DFT results

When ordered BaMg0.5Zn1.5 in Cmcm is calculated with r²SCAN, the width of the hyperbolic frequency range is 0.00 eV and the average interband contribution to Im(ε) in the 800–2500 nm range is 28.

When Zn8Ag3Ba3 in Immm is calculated with r²SCAN, the width of the hyperbolic frequency range is 0.00 eV and the average interband contribution to Im(ε) in the 800–2500 nm range is 31.

We ran r²SCAN on Ga5Cu2Sr in Immm and found that its width of the hyperbolic frequency range is 0.00 eV and its average interband contribution to Im(ε) in the 800–2500 nm range is 43.

When Sr2Co2O5 in Ima2 is calculated with r2SCAN+U, the width of the hyperbolic frequency range is 0.33 eV and the average interband contribution to Im(ε) in the 800–2500 nm range is 1.7.

We ran r²SCAN on La2In3Sn in Pmm2 and found that its width of the hyperbolic frequency range is 0.00 eV and its average interband contribution to Im(ε) in the 800–2500 nm range is 24.

When LaNiGa2 in R-3m is calculated with r²SCAN, the width of the hyperbolic frequency range is 0.00 eV and the average interband contribution to Im(ε) in the 800–2500 nm range is 32.

We ran r²SCAN on In5Ga6 in C2/m and found that its width of the hyperbolic frequency range is 0.00 eV and its average interband contribution to Im(ε) in the 800–2500 nm range is 113.

When AlCr2C in R-3m is calculated with r²SCAN, the width of the hyperbolic frequency range is 0.00 eV and the average interband contribution to Im(ε) in the 800–2500 nm range is 38.

When PdScBa in P4/nmm is calculated with r²SCAN, the width of the hyperbolic frequency range is 0.00 eV and the average interband contribution to Im(ε) in the 800–2500 nm range is 26.

When Ga8Ni3Ca3 in Immm is calculated with r²SCAN, the width of the hyperbolic frequency range is 0.00 eV and the average interband contribution to Im(ε) in the 800–2500 nm range is 37.

We ran r2SCAN+rVV10 on Bi2GaIn6 in Amm2 and found that its width of the hyperbolic frequency range is 0.00 eV and its average interband contribution to Im(ε) in the 800–2500 nm range is 83.

We ran r²SCAN on Sr2AuZn7 in P-4m2 and found that its width of the hyperbolic frequency range is 0.00 eV and its average interband contribution to Im(ε) in the 800–2500 nm range is 38.

We ran r²SCAN on CuNi2Y6 in Immm and found that its width of the hyperbolic frequency range is 0.00 eV and its average interband contribution to Im(ε) in the 800–2500 nm range is 39.

We ran r²SCAN on NiCo2Si2 in Pmma and found that its width of the hyperbolic frequency range is 0.00 eV and its average interband contribution to Im(ε) in the 800–2500 nm range is 30.

We ran r²SCAN on Ga2Zn3Ca in Immm and found that its width of the hyperbolic frequency range is 0.00 eV and its average interband contribution to Im(ε) in the 800–2500 nm range is 41.

We ran r²SCAN on CoInSn3 in C2/m and found that its width of the hyperbolic frequency range is 0.00 eV and its average interband contribution to Im(ε) in the 800–2500 nm range is 46.

We ran r²SCAN on CuNi5Sc6 in Cmmm and found that its width of the hyperbolic frequency range is 0.00 eV and its average interband contribution to Im(ε) in the 800–2500 nm range is 12.

When Ga3In2Mg8 in Cmmm is calculated with r²SCAN, the width of the hyperbolic frequency range is 0.00 eV and the average interband contribution to Im(ε) in the 800–2500 nm range is 34.

When La3YCu4 in P4/mmm is calculated with r²SCAN, the width of the hyperbolic frequency range is 0.00 eV and the average interband contribution to Im(ε) in the 800–2500 nm range is 25.

When InRuLa5 in P4/mmm is calculated with r²SCAN, the width of the hyperbolic frequency range is 0.00 eV and the average interband contribution to Im(ε) in the 800–2500 nm range is 45.

We ran r²SCAN on Sc3NiCu2Al3 in P-62m and found that its width of the hyperbolic frequency range is 0.00 eV and its average interband contribution to Im(ε) in the 800–2500 nm range is 34.

When AlMg2Sc in Pmmm is calculated with r²SCAN, the width of the hyperbolic frequency range is 0.00 eV and the average interband contribution to Im(ε) in the 800–2500 nm range is 28.

When SnCuMg3 in Pmma is calculated with r²SCAN, the width of the hyperbolic frequency range is 0.00 eV and the average interband contribution to Im(ε) in the 800–2500 nm range is 46.

When ZnZrCa in I4/mmm is calculated with r²SCAN, the width of the hyperbolic frequency range is 0.00 eV and the average interband contribution to Im(ε) in the 800–2500 nm range is 31.

We ran r²SCAN on PtNi4La2As3 in P-4m2 and found that its width of the hyperbolic frequency range is 0.00 eV and its average interband contribution to Im(ε) in the 800–2500 nm range is 27.

When ThCr2Si2-type Ni2KSe2 in I4/mmm is calculated with r²SCAN, the width of the hyperbolic frequency range is 0.25 eV and the average interband contribution to Im(ε) in the 800–2500 nm range is 7.3.

When Y8SiTe3Se3 in R-3m is calculated with r2SCAN+rVV10, the width of the hyperbolic frequency range is 0.00 eV and the average interband contribution to Im(ε) in the 800–2500 nm range is 21.

We ran r²SCAN on Rh2ZrSi2 in I4/mmm and found that its width of the hyperbolic frequency range is 0.00 eV and its average interband contribution to Im(ε) in the 800–2500 nm range is 24.

When PdLa3N in Pnma is calculated with r²SCAN, the width of the hyperbolic frequency range is 0.00 eV and the average interband contribution to Im(ε) in the 800–2500 nm range is 31.

We ran r²SCAN on Rh2Ni in Immm and found that its width of the hyperbolic frequency range is 0.00 eV and its average interband contribution to Im(ε) in the 800–2500 nm range is 90.

We ran r²SCAN on Ca2Ir2In3Ge in Cm and found that its width of the hyperbolic frequency range is 0.00 eV and its average interband contribution to Im(ε) in the 800–2500 nm range is 29.

When Al15Cu2Pt3La5 in I4mm is calculated with r²SCAN, the width of the hyperbolic frequency range is 0.00 eV and the average interband contribution to Im(ε) in the 800–2500 nm range is 37.